When elemental tantalum(310) (Im-3m) (unreconstructed, vicinal to (110)) is calculated with r2SCAN+rVV10 on rescaled PBEsol geometries (remark: not checked against measurements), the workfunction is 3.94 eV. In experiments on Ta (bcc (A2), Im-3m), the work function is 4.3 eV (photoemission).

When the reaction MoO2Br2 → MoOBr2* + O* on clean Ru(0001) (1.01 nm² cell) is calculated with RPBE//r2SCAN+rVV10 (remark: not checked against measurements; a structure isn't fully relaxed; other bonds change too), the annealed-surface reaction energy, separated reactants to adsorbed products is -1.27 eV.

When a gain peak (mostly the N-H stretch of hydrogen-bonded NH bonded to three Al) in the infrared difference spectrum (after less before, reacting groups only, field normal to the surface, 20 cm-1 line width) of the step N-H* + SiMe3(NMe2) → N-SiMe3* + HNMe2 on (NH2 + H)/AlN(10-10) at full coverage (one NH2 atop each surface Al, one H atop each surface N) (0.9 nm² cell) is calculated with r2SCAN+rVV10 (remark: the product may have lower forms), the ν̃_harm is 3225 cm^-1.

We ran HSE06 ΔSCF on r2SCAN+rVV10 geometries on a Cl atom (bonded to Ti of the surface) of the adsorbed product of the step MoO2Cl2 → MoO2Cl* + Cl* on pristine rutile TiO2(110) (coverage 0.87 per nm²) (remark: not checked against measurements; the product may have lower forms) and found that its Cl 2p3/2 core-electron binding energy shift (ΔCEBE) relative to Cl bound to Mo in an isolated MoO2Cl2 molecule is -2.56 eV.